Calculated properties

| Formula | Case | Theory | Remark | Energy of molecular adsorption, with negative values meaning bound [eV] |
|---|---|---|---|---|
| a-Si3N4 with 4.3 NH2/nm² and 4.3 NH/nm² | HfCl4 adsorbed on a full inhibitor layer of 2,2,6,6-tetramethyl-3,5-heptanedione (enol) (bound by Hthd + NH2* → C11H19O2* + NH3; 1.7 per nm²), less one molecule per cell,, 1.16 nm² supercell | r2SCAN+rVV10 | not checked against measurements; one patch of a glass that a learned potential made; the reference layer relaxed to a lower form; the slab has a lower form | -1.95 |
| amorphous SiO2 with 4.1 OH per nm² | pentakis(dimethylamido)tantalum adsorbed on a full inhibitor layer of (dimethylamino)trimethylsilane (bound by SiMe3(NMe2) + H* → SiC3H9* + C2H7N; 2.8 per nm²), 1.45 nm² cell | r2SCAN+rVV10 | not checked against measurements; one patch of a glass that a learned potential made; the slab has a lower form | -0.66 |
| bare Ru(0001) | (2,4-dimethylpentadienyl)(ethylcyclopentadienyl)ruthenium adsorbed on a full inhibitor layer of 3-hexyne (bound by hexyne → C6H9* + ½ H2; 3.2 per nm²), less one molecule per cell,, 1.57 nm² cell | optB88-vdW//r2SCAN+rVV10 | not checked against measurements | -0.80 |
| amorphous HfO2 with 6.7 OH per nm² | bis(cyclopentadienyl)dimethylhafnium adsorbed on a full inhibitor layer of trimethoxy(propyl)silane (bound by Si(nPr)(OMe)3 + H* → SiC5H13O2* + CH4O; 2.5 per nm²), 1.19 nm² cell | optB88-vdW//r2SCAN+rVV10 | not checked against measurements; one patch of a glass that a learned potential made | -0.89 |
| a-Al2O3 with a surface OH coverage of 7.2 per nm² | Mo(CO)6 adsorbed on a full inhibitor layer of bis(dimethylamino)dimethylsilane (bound by SiMe2(NMe2)2 + H* → SiC4H12N* + C2H7N; 1.8 per nm²), less one molecule per cell,, 1.11 nm² supercell | ωB97M-V//r2SCAN+rVV10 | not checked against measurements; one patch of a glass that a learned potential made; the slab has a lower form | -0.84 |
| clean W(110) surface | MoOCl4 adsorbed on a full inhibitor layer of acetylacetone (enol) (bound by Hacac → C5H7O2* + ½ H2; 2.7 per nm²), 1.48 nm² supercell | optB88-vdW//r2SCAN+rVV10 | not checked against measurements; the adsorbed precursor is ionized, so this holds only at about one per cell | -1.69 |
| amorphous WO3 with 4.1 OH per nm² (a model of tungsten's native oxide), carrying the product of Mo(CO)6 → Mo(CO)5* + CO | H2 adsorbed, 1.46 nm² cell | rev-vdW-DF2//r2SCAN+rVV10 | not checked against measurements; one patch of a glass that a learned potential made; the precursor's own reaction is doubtful | -0.11 |
| bare TiN(100) surface | tetrakis(dimethylamido)zirconium adsorbed on a full inhibitor layer of acetylacetone (enol) (bound by Hacac → C5H7O2* + ½ H2; 3.4 per nm²), 1.78 nm² supercell | r2SCAN+rVV10 | not checked against measurements; its electronic state is in doubt | -0.71 |
| a-TiO2 with a surface OH coverage of 4.1 per nm² | H2 adsorbed on a full inhibitor layer of (dimethylamino)trimethylsilane (bound by SiMe3(NMe2) + H* → SiC3H9* + C2H7N; 3.4 per nm²), 1.46 nm² supercell | r2SCAN+rVV10 | this method missed its lab check on layers' densities and losses; one patch of a glass that a learned potential made | -0.10 |
| clean Mo(110) surface | H2 adsorbed on a full inhibitor layer of methanethiol (bound by MeSH → CH3S* + ½ H2; 7.8 per nm²), 1.54 nm² supercell | r2SCAN+rVV10 | this method missed its lab check on layers' densities and losses | -0.04 |
| wurtzite CoO(0001) with 5.7 bridging OH per nm² (a model of cobalt's native oxide) | H2 adsorbed on a full inhibitor layer of aniline (bound by aniline + OH* → C6H6N* + H2O; 3.6 per nm²), 1.40 nm² cell | rev-vdW-DF2//r2SCAN+rVV10 | r2SCAN+rVV10 missed its lab check on layers' densities and losses; includes a rearrangement of the surface; the reference surface relaxed to a lower form; this method nearly closes the oxide's gap | -0.20 |
| bare Cu(111) | tricarbonyl(2,3-dimethylbutadiene)ruthenium adsorbed on a full inhibitor layer of butanethiol (bound by BuSH → C4H9S* + ½ H2; 6.1 per nm²), less one molecule per cell,, 1.48 nm² cell | optB88-vdW//r2SCAN+rVV10 | not checked against measurements | -0.81 |